Q: What does DFT-r2SCAN give for a Ga atom (bonded to 5 O; 3.32 Å from the defect) at interstitial H (charge -1; as H on metal; nearest metals Ga at 1.6 Å, Zn at 2.5 Å, Zn at 2.8 Å, Ga at 3.1 Å and Ga at 3.2 Å) in amorphous InGaZnO4 (cooled at 270 K/ps) (remark: not checked against measurements; a learned potential made the glass; usually not the lowest form at this charge; without the cell's charged background, about 0.2 eV higher per unit of positive charge; with the core hole its sign may differ)?
A: The initial-state Ga 1s binding energy relative to the average for gallium in the defect-free film is -0.07 eV and the defect-induced initial-state shift in the Ga 1s binding energy of the same atom is -0.02 eV.